Q: What does DFT-r2SCAN give for MgAlNbWN₄ (P3m1, no. 156)?
A: The formation energy per atom is -1.19 eV per atom.